tetragonal Cm2ReO5 (I4/m)
functional: r2SCAN
electron density of states mass: 3.1 m_e
effective density of conduction states at 300 K: 1.4e+20 per cm³
distance to the next conduction band of its spin: 0.18 eV
hole mass: 4.3 m_e
hole density of states mass: 11 m_e
effective density of valence states at 300 K: 9.7e+20 per cm³

tetragonal Ir5Hf3B2 (P4/mbm)
functional: r2SCAN
bulk modulus: 272 GPa

monoclinic Ca3Rb2Br8 (C2/m)
functional: r2SCAN+rVV10
mean Bader charge (Rb): 0.86 e
mean Bader charge (Ca): 1.57 e
mean Bader charge (Br): -0.80 e

orthorhombic CaSrSi (Pnma)
functional: r2SCAN
gap slope with pressure: -28.8 meV/GPa
computed gap slope with log volume: 1.07 eV
computed least direct gap slope with log volume: 1.10 eV
hydrostatic bulk modulus: 37.1 GPa

tetragonal CuThAsO (P4/nmm)
functional: r2SCAN
sunlight absorbed by an opaque piece: 61 %
daylight through a 10 nm film: 27 %
width of hyperbolic range: 0.00 eV
mean interband ε2 from 800 to 2500 nm: 3.5

RbBeCrS3 (Cmcm)
functional: r2SCAN
mean Bader basin volume (Rb): 26.3 Å³
mean Bader basin volume (Be): 2.0 Å³
mean Bader basin volume (Cr): 9.7 Å³
mean Bader basin volume (S): 28.4 Å³

monoclinic silver plumbite (C2/c)
functional: r2SCAN shifted to the HSE06 gap
refractive index at long wavelengths: 2.51
electronic permittivity: 6.30
refractive index at 589 nm: 2.71
birefringence at long wavelengths: 0.064
birefringence at 589 nm: 0.087
onset of direct absorption at 1 per μm: 2.95 eV

trigonal CrAgRb2Cl6 (P-3m1)
functional: r2SCAN+U+rVV10 shifted to the HSE06 gap
refractive index at long wavelengths: 1.78
electronic permittivity: 3.17
refractive index at 589 nm: 1.82
birefringence at long wavelengths: 0.034
birefringence at 589 nm: 0.041
Abbe number: 24

monoclinic Bi2In3Ca (C2/c)
functional: r2SCAN+rVV10
states at Fermi level with spin-orbit coupling: 0.35 per eV per atom

monoclinic AuMnSb2 (Pm)
functional: r2SCAN
remark: metallic, and in good metals electrons carry most of the heat
bulk over shear modulus: 3.02
longitudinal sound speed: 3.33 km/s
transverse sound speed: 1.59 km/s
mean sound speed: 1.79 km/s
Debye temperature: 190 K
minimum lattice thermal conductivity: 0.46 W/(m K)

trigonal Hg4MgS5 (P3m1)
functional: r2SCAN+rVV10 shifted to the HSE06 gap
computed onset above band gap: 0.01 eV
onset of direct absorption at 10 per μm: 2.34 eV
direct absorption at 589 nm: 8.5 per μm
efficiency of an ideal solar cell 0.5 μm thick by direct absorption: 24.1 %

orthorhombic Tl3I2Br (Immm)
functional: r2SCAN+rVV10
field gradient Vzz (I): 1.09 ×10²¹ V/m²
field gradient's asymmetry (I): 0.46
quadrupole coupling size (I): 18.2 MHz
highest NQR line (I): 5.26 MHz
field gradient Vzz (Br): -1.44 ×10²¹ V/m²
field gradient's asymmetry (Br): 0.91